Calculated properties

formula  case  method  remark  result
gaseous YMe2  name: dimethylyttrium  binary-encounter-Bethe (BEB) theory on Hartree-Fock orbitals with an ωB97M-V threshold  not checked against measurements; Hartree-Fock's electronic state may differ from DFT's  peak total electron-impact ionisation cross-section 12.1 Å²; electron energy at the peak of the ionisation cross section 60 eV
amorphous InGaZnO4 quenched at 270 K/ps  Zn atom (bonded to 4 O; 2.39 Å from the defect) at an O vacancy (charge +2; the missing O was bonded to 1 In, 1 Ga and 1 Zn; nearest metals Ga at 1.7 Å, Zn at 2.4 Å, In at 2.9 Å, Zn at 3.1 Å and In at 3.6 Å)  r2SCAN  not checked against measurements; a learned potential made the glass; the structure isn't a minimum in HSE06; without the cell's charged background, about 0.2 eV higher per unit of positive charge; with the core hole its sign may differ  initial-state Zn 1s core-level shift (CLS) from the mean Zn binding energy in the defect-free film 0.80 eV; Zn 1s binding energy shift without final-state effects, relative to the same atom in the absence of the defect 0.80 eV
reaction CoCl2* + Si* → CoCl* + SiCl* on Co/Si-terminated CoSi(100)  -  rev-vdW-DF2  this method missed its lab check; the saddle is only one stage's, and another may be higher; the barrier may be too low, as DFT didn't follow the whole path; DFT didn't follow the whole path; the top lies below the separated reactants or products  energy barrier measured from the isolated adsorbed reactants 0.06 eV
gaseous Zr(SiMe3)(OMe)3  -  PBE0-D3(BJ)  -  dipole moment μ 2.72 D; HOMO energy level -5.73 eV; calculated H-L gap 5.33 eV; ZPE 616.4 kJ mol⁻¹; standard absolute molar entropy, 298 K 644 J/(mol K); harmonic frequency of the strongest IR band 1207 cm^-1
Sr-substituted Pbca ZrO2 (antipolar orthorhombic), Sr/(all cations) = 3.12%, compensating O vacancy site fraction = 1.56%  epitaxially strained to the (111) plane of the polar phase at +2% biaxial strain, in its own lowest-energy orientation, single Zr31SrO63 SQS  r2SCAN+rVV10  -  effective coordination number of strontium 6.6; mean bond distance of Sr to its bonded neighbours 2.488 Å; effective coordination number of zirconium 6.6; mean bond distance of Zr to its bonded neighbours 2.157 Å; effective coordination number of oxygen 3.3; mean bond distance of O to its bonded neighbours 2.158 Å
bare W(110)  reaction Hf(NMe2)4 → Hf(NMe2)3* + NMe2* (Hf(NMe2)4 = tetrakis(dimethylamido)hafnium) at a full inhibitor layer of ethanethiol (bound by EtSH → C2H5S* + ½ H2; 6.1 per nm²), less one molecule per cell,, 1.48 nm² cell  r2SCAN+rVV10  an unconfirmed saddle  Hf–N distance of the forming or breaking bond in the activated complex 2.57 Å; N–W distance of the forming or breaking bond in the activated complex 2.55 Å
Si2H6* ⟶ SiH3SiH2* + H* dissociation on the mixed Ru/Si-terminated (110) facet of RuSi (CsCl type)  -  harmonic transition-state theory on RPBE//rev-vdW-DF2  it probably has a faster way to split  log₁₀ of the surface reaction probability per collision from the gas phase at 300 °C 0.0
elementary step N2H4* + Cl* ⟶ NH2NH* + HCl* on Cl-precovered Mo(110) at 5.3 Cl per nm²  A = 1.12 nm²  r2SCAN+rVV10//rev-vdW-DF2  the same calculation in rev-vdW-DF2 missed its lab check on clean surfaces' barriers; the layer rearranges into a higher form than its reference, and a lower one may exist  energy barrier measured from the isolated adsorbed reactants 1.52 eV
amorphous SiO2 with 4.1 OH per nm²  reaction O-H* + Ru(C6H6)(chd) → O-Ru(C6H6)(chd·H)* (Ru(C6H6)(chd) = (benzene)(1,3-cyclohexadiene)ruthenium), 1.45 nm² cell, gas at 10 Pa  transition-state theory on r2SCAN+rVV10  this method missed its lab check on sticking probabilities; a lower path may exist; one patch of a glass that a learned potential made; the slab has a lower form  Arrhenius Ea of the reaction from the adsorbed state at 250 °C 0.63 eV; log10 of the pre-exponential factor for the reaction from the adsorbed state in s⁻¹ at 250 °C 12.5; log10 of the surface reaction rate constant relative to the adsorbed state, k in s⁻¹, T = 250 °C 6.4; log10 kr (reverse reaction, kr in s⁻¹) at 250 °C 4.8; base-10 logarithm of the per-site forward rate in s⁻¹ at 250 °C, assuming no reverse reaction 1.8
a-In–Ga–Zn–O with cation ratio In:Ga:Zn = 2:1:2  O atom (neighbours In at 2.03 Å (which has 4 O), In at 2.12 Å (5 O), In at 2.25 Å (5 O), In at 2.30 Å (6 O); 1.85 Å from the defect) at an O vacancy (charge +2; the missing O was bonded to 2 In and 1 Zn; nearest metals In at 2.3 Å, In at 2.4 Å, Zn at 2.8 Å, In at 2.8 Å and In at 3.1 Å)  LAK with a full core hole on r2SCAN geometries  such values missed their lab check; a learned potential made the glass  change in oxygen K-edge X-ray absorption onset energy from that of the same atom without the defect 0.12 eV; change in oxygen K-edge X-ray absorption centroid energy from that of the same atom without the defect 0.05 eV
gaseous CoF(NH2)⁻  anion of: amidofluorocobalt  ωB97M-V//ωB97X-D3(BJ)  -  spin multiplicity of the lowest electronic state 3
AlN (wurtzite), Nd content 8.33% of cation sites  zero external stress, random alloy modelled by one Al44Nd4N48 SQS  PBEsol  not checked against measurements  a-axis length 3.182 Å; lattice parameter c 5.060 Å
a-Al2O3 slab with 7.2 surface OH per nm²  reaction C5H10F3OSi* + H* → C5H11F3OSi at a full inhibitor layer of (dimethylamino)dimethyl(3,3,3-trifluoropropyl)silane (bound by SiMe2(C2H4CF3)(NMe2) + H* → SiC5H10F3* + C2H7N; 1.8 per nm²), supercell area of 1.11 nm²  transition-state theory on rev-vdW-DF2//r2SCAN+rVV10  r2SCAN+rVV10 missed its lab check on layers' densities and losses; one patch of a glass that a learned potential made; the slab has a lower form  log10 of the site-normalised net rate (s⁻¹) at 150 °C, parallel reactions not considered -8.6; log10 of the site-normalised net rate (s⁻¹) at 250 °C, parallel reactions not considered -3.3; log10 of the site-normalised net rate (s⁻¹) at 350 °C, parallel reactions not considered 0.3; log10 of the site-normalised net rate (s⁻¹) at 450 °C, parallel reactions not considered 2.9
free-standing (001) slab of antipolar orthorhombic (Pbca) ZrO2 with 4 cation layers  pristine surface, indexed using lattice parameters 10.1, 5.3 and 5.1 Å  PBEsol on r2SCAN+rVV10 geometries  not checked against measurements  bulk energy difference ΔE, parent phase minus monoclinic (P21/c) phase 41.0 meV per cation
Ta(NtBu)(NEt2)3 adsorbed on Si0.5Ge0.5(100)-(2×1), with one H on each dimer atom  molecularly adsorbed at 0.41 per nm²  r2SCAN+rVV10  one random arrangement of the alloy  adsorbate net charge from Bader analysis -0.03 e; adsorption-induced change in vacuum level, ΔE_vac -0.16 eV
O-covered Ru(10-10) at a coverage of 2.2 O atoms/nm², starting from the clean surface  reaction 1/2 O2(g) → O(surface), cell area 0.92 nm²  r2SCAN+rVV10  this method missed its lab check; r2SCAN+rVV10's magnetism here may be an artefact  mean energy of reaction for building up this coverage from zero -2.92 eV; mean ΔE_rxn from 1.1 nm⁻² up to this coverage -2.97 eV